DFT results

Compound	Symmetry	Method	Result
Cr2P5O16	P2/c	r2SCAN+U	elastic modulus c46 9.1 GPa
Ba2SrIn2O6	I4/mmm	r2SCAN shifted to the HSE06 gap	calculated onset energy in excess of the band gap Eg 0.85 eV; direct optical absorption onset E_onset at 10 μm⁻¹ 4.98 eV; α at 589 nm (direct transitions only) 0.00 per μm; theoretical maximum power conversion efficiency of a 0.5 μm thick solar cell from direct absorption 2.8 %
Ti4CAs2	Pbam	r²SCAN	titanium 3d density of states at the Fermi energy per eV per titanium atom 0.95; carbon 2p density of states at the Fermi energy per eV per carbon atom 0.032; arsenic 4s density of states at the Fermi energy per eV per arsenic atom 0.004; arsenic 4p density of states at the Fermi energy per eV per arsenic atom 0.036
BaNiSi2	R-3m	r²SCAN	Ni quadrupolar coupling magnitude 4.29 MHz; highest nuclear quadrupole resonance frequency of nickel 2.15 MHz; EFG Vzz (Si) 0.05 ×10²¹ V/m²; EFG asymmetry (Si) 0.00
RbBiCuCl6	C2	r2SCAN+U+rVV10	average volume per atom 31 A^3/atom
CrBr2	C2/m	r2SCAN+U+rVV10	calculated band-gap energy 1.6 eV
Mn2BiTe	P-6m2	r²SCAN	largest local spin moment inside an integration sphere 4.27 Bohr magnetons; total energy of the lowest non-AM ordering minus that of the lowest AM ordering -119 meV per magnetic atom
Hf3Ni4As4	Pm	r²SCAN	ωp 1.02 eV; √⟨v_F²⟩ 2.24 ×10⁵ m/s; electrical resistivity times electron MFP 114 ×10⁻¹⁶ Ω m²; min. plasma freq. 0.74 eV; maximum plasma energy ħω_p 1.23 eV; ρλ product along the best axis 76.4 ×10⁻¹⁶ Ω m²
MgZnSnSe4	I-4	r2SCAN with spin–orbit coupling	SOC-corrected r2SCAN band gap 1.62 eV
Sr2Rh5As4	Fmmm	r²SCAN	number of 4d electrons per rhodium atom in filled states 8.3; barycentre of the filled part of the Rh 4d band referenced to the Fermi energy -2.88 eV; number of 4s electrons per arsenic atom in filled states 1.6; barycentre of the filled part of the As 4s band referenced to the Fermi energy -12.17 eV; number of 4p electrons per arsenic atom in filled states 3.6; barycentre of the filled part of the As 4p band referenced to the Fermi energy -4.49 eV
Ca5Bi6O8Cl12	Immm	r²SCAN	number of 3p electrons per chlorine atom in filled states 5.7; mean energy of the filled chlorine 3p states measured from the valence band edge -1.87 eV
colquiriite-type LiSrGaF6	-	r2SCAN with spin–orbit coupling	spin-orbit-induced spin splitting in the valence band 0.00 meV; linear spin-splitting coefficient for holes 0.00 eV Å; spin splitting ΔCB 0.00 meV; CB spin-splitting coefficient α 0.00 eV Å
NaLiTa2S4	P-3m1	HSE	calculated smallest direct band-gap energy Eg,dir 2.03 eV; calculated band gap including spin-orbit coupling 1.05 eV; calculated Eg^dir (with SOC) 1.88 eV
Ni2Co3O8	P-1	HSE	largest sphere-integrated Ni moment magnitude 1.51 Bohr magnetons; largest sphere-integrated Co moment magnitude 0.61 Bohr magnetons; largest sphere-integrated O moment magnitude 0.40 Bohr magnetons
G-phase Zr6Co16Ge7	-	r²SCAN	bulk modulus 175 GPa
LaHICl	P63mc	r2SCAN+rVV10	enthalpy of formation -1.8 eV/atom